compound & symmetry & system & method & result \\
\hline
rhombohedral ZnGeN$_{2}$ (zinc germanium nitride) & #166 & - & TM & density of states within about 0.2 eV of the Fermi energy 0.178 states/eV per atom; average v$_{F}$ 2.662 10⁵ m/s \\
Y4SeTe2 & R-3m & - & r2SCAN+D3(BJ)-ATM & calculated bandgap 0.00 eV \\
hexagonal NbAu$_{2}$ & #191 & -4.5% biaxial strain in the (11-20) plane & r2SCAN & calculated bandgap 0.00 eV \\
tetragonal CrMn$_{2}$Al$_{5}$ & #139 & - & PBEsol & density of states within about 0.2 eV of the Fermi energy 0.549 states/eV per atom; spin polarization ratio near the Fermi energy -6.23 %; maximum local spin moment 2.094 Bohr magnetons \\
CsBiS2 & R3m & on the lattice of RbBiS2 & PET-OMat-S (machine-learned potential) & bulk elastic modulus 47 GPa \\
trigonal ZrSnPtSe$_{6}$ & #156 & +1% biaxial strain in the (0001) plane & HSE06+D3 & calculated direct gap E$_{g}$,dir 1.375 eV; energy difference ΔE with respect to the unstrained lattice 2.700 meV/atom; mean biaxial stress (tension positive) 1.488 GPa \\
orthorhombic CsCa$_{2}$BiO$_{5}$ & #71 & - & MACE-MPA-0 (machine-learned potential) & ΔH$_{f}$ -2.06 eV/atom \\
hexagonal Y$_{2}$PbC & #194 & - & HISS & volume 22.7 Å3/atom \\